First-principles data

formula, space group, system, method, result
SrBeSi, P63/mmc, -, PBE, density 3.21 g/cm³; energy above competing phases 47 meV/atom; cohesive energy 3.57 eV/atom; states at Fermi level 0.30 per eV per atom
Rb3ScCl6, R-3m, no spin, r²SCAN+U, density 2.42 g/cm³
TcO₂·2H₂O, C2/m, -, r²SCAN+rVV10, density 3.98 g/cm³; energy above competing phases 64 meV/atom; cohesive energy 4.26 eV/atom
NaTiCl₄, Fmmm, -, r²SCAN, density 2.25 g/cm³; energy above competing phases 46 meV/atom; cohesive energy 3.76 eV/atom
GdRhF6, R-3, -, r²SCAN+rVV10, density 5.53 g/cm³; energy above competing phases 103 meV/atom; cohesive energy 4.98 eV/atom
KFe₂AsS₂, Cmcm, -, r²SCAN, density 3.40 g/cm³; energy above competing phases 53 meV/atom; cohesive energy 3.85 eV/atom
CoGa₃O₆, P1̄, -, r²SCAN+U, density 5.73 g/cm³; energy above competing phases 58 meV/atom
LaNiAs, P6̄m2, -, PBE, density 7.26 g/cm³; energy above competing phases 12 meV/atom; cohesive energy 5.05 eV/atom; states at Fermi level 0.48 per eV per atom